Formula; System; Method; Remark; Result
gaseous Bi(SH)3; name: tris(sulfanyl)bismuth; ωB97M-V//ωB97X-D3(BJ); not checked against measurements; "first vertical ionization energy 9.15 eV; adiabatic ionization potential 8.57 eV; vertical electron affinity 0.67 eV; adiabatic electron affinity 1.51 eV; anion VDE 3.00 eV"
gaseous P(NMe2)2; name: bis(dimethylamido)phosphorus; PBE0-D3(BJ)//ωB97X-D3(BJ); not checked against measurements; "first vertical ionization energy 6.13 eV; adiabatic ionization potential 5.55 eV; adiabatic electron affinity 0.50 eV; anion VDE 0.93 eV"
gaseous TiClBr; name: bromochlorotitanium; B2GP-PLYP-D3(BJ)//ωB97X-D3(BJ); -; first vertical ionization energy 8.35 eV
gaseous AsO(OH); name: hydroxooxoarsenic; ωB97M-V//ωB97X-D3(BJ); not checked against measurements; "first vertical ionization energy 10.78 eV; adiabatic ionization potential 10.48 eV; vertical electron affinity 0.60 eV; adiabatic electron affinity 0.90 eV; anion VDE 1.10 eV"
gaseous SnOI2; name: diiodooxotin; CCSD(T)//ωB97X-D3(BJ); not checked against measurements; "first vertical ionization energy 9.59 eV; adiabatic ionization potential 9.20 eV; adiabatic electron affinity 2.88 eV"
gaseous Sc(NH2)2; name: diamidoscandium; CCSD(T)//ωB97X-D3(BJ); not checked against measurements; "first vertical ionization energy 5.93 eV; adiabatic ionization potential 5.85 eV; vertical electron affinity 0.75 eV; adiabatic electron affinity 0.82 eV; anion VDE 0.81 eV"
gaseous TiF3; name: titanium trifluoride; B2GP-PLYP-D3(BJ)//ωB97X-D3(BJ); -; first vertical ionization energy 9.70 eV
gaseous AsH2(tBu); name: (tert-butyl)arsine; CCSD(T)//ωB97X-D3(BJ); -; "first vertical ionization energy 9.17 eV; adiabatic ionization potential 8.58 eV"
gaseous V(OMe)4; name: tetramethoxovanadium; r²SCAN-D4//ωB97X-D3(BJ); not checked against measurements; "first vertical ionization energy 6.92 eV; adiabatic ionization potential 6.39 eV; vertical electron affinity 0.09 eV; adiabatic electron affinity 0.81 eV; anion VDE 1.38 eV"
gaseous NEt; name: ethylnitrene; ωB97M-V//ωB97X-D3(BJ); not checked against measurements; "first vertical ionization energy 10.51 eV; AIE (cation rearranges) 6.88 eV; vertical electron affinity 0.04 eV; anion VDE 0.21 eV"
gaseous SnF(OH)3; name: fluorotrihydroxotin; PBE0-D3(BJ)//ωB97X-D3(BJ); not checked against measurements; "first vertical ionization energy 11.62 eV; adiabatic ionization potential 10.86 eV; vertical electron affinity 0.56 eV; adiabatic electron affinity 1.39 eV; anion VDE 3.05 eV"
gaseous BF3(thf); name: trifluoro(tetrahydrofuran)boron; ωB97M-V//ωB97X-D3(BJ); not checked against measurements; "first vertical ionization energy 11.58 eV; adiabatic ionisation energy (cation relaxes to weakly associated fragments) 9.79 eV"
gaseous FeCl3; name: iron trichloride; ωB97M-V//ωB97X-D3(BJ); not checked against measurements; "first vertical ionization energy 11.49 eV; vertical electron affinity 4.06 eV; adiabatic electron affinity 4.31 eV; anion VDE 4.59 eV"
gaseous InH3(OMe2); name: (dimethyl ether)trihydridoindium; ωB97M-V//ωB97X-D3(BJ); not checked against measurements; "first vertical ionization energy 9.76 eV; adiabatic EA with the anion optimized to a complex of weakly interacting fragments 0.14 eV; VDE (fragmented anion, loosely held together) 1.33 eV"
gaseous SiMe(NH2)3; name: triamino(methyl)silane; r²SCAN-D4//ωB97X-D3(BJ); not checked against measurements; "first vertical ionization energy 8.48 eV; adiabatic ionization potential 8.05 eV"
gaseous BH2(vinyl); name: vinylborane; B2GP-PLYP-D3(BJ)//ωB97X-D3(BJ); not checked against measurements; "first vertical ionization energy 10.85 eV; adiabatic ionization potential 9.93 eV; vertical electron affinity 0.04 eV; adiabatic electron affinity 0.25 eV; anion VDE 0.28 eV"
gaseous MnI(CO)2; name: dicarbonyliodomanganese; B2GP-PLYP-D3(BJ)//ωB97X-D3(BJ); "not checked against measurements; spin-contaminated"; "first vertical ionization energy 7.15 eV; adiabatic ionization potential 6.67 eV; adiabatic electron affinity 1.64 eV"
gaseous LuI3; name: lutetium triiodide; B2GP-PLYP-D3(BJ)//ωB97X-D3(BJ); not checked against measurements; "first vertical ionization energy 9.40 eV; adiabatic ionization potential 9.09 eV; adiabatic electron affinity 1.70 eV"
gaseous WF5(OSiMe3); name: pentafluoro(trimethylsiloxo)tungsten; r²SCAN-D4//ωB97X-D3(BJ); not checked against measurements; "first vertical ionization energy 10.70 eV; adiabatic ionization potential 9.70 eV; vertical electron affinity 1.39 eV; adiabatic electron affinity 2.06 eV; anion VDE 2.67 eV"
gaseous MgH(OMe); name: hydrido(methoxo)magnesium; B2GP-PLYP-D3(BJ)//ωB97X-D3(BJ); not checked against measurements; "first vertical ionization energy 9.71 eV; adiabatic ionization potential 9.22 eV; adiabatic electron affinity 0.14 eV; anion VDE 0.73 eV"
gaseous PCl2(NHtBu); name: (tert-butylamino)dichlorophosphine; r²SCAN-D4//ωB97X-D3(BJ); not checked against measurements; "first vertical ionization energy 8.99 eV; adiabatic EA with the anion optimized to a complex of weakly interacting fragments 1.22 eV; VDE (fragmented anion, loosely held together) 3.58 eV"
gaseous RhO3; name: rhodium trioxide; PBE0-D3(BJ)//ωB97X-D3(BJ); not checked against measurements; first vertical ionization energy 11.27 eV
gaseous TaCl(NH2); name: amidochlorotantalum; B2GP-PLYP-D3(BJ)//ωB97X-D3(BJ); "not checked against measurements; a ground state's spin is unsure"; "first vertical ionization energy 7.24 eV; adiabatic ionization potential 7.07 eV; adiabatic electron affinity 0.90 eV; anion VDE 1.17 eV"
gaseous Si(iPr)Cl2; name: dichloro(isopropyl)silicon; ωB97M-V//ωB97X-D3(BJ); not checked against measurements; "first vertical ionization energy 8.06 eV; adiabatic ionization potential 6.97 eV; vertical electron affinity 1.38 eV; anion VDE 2.98 eV"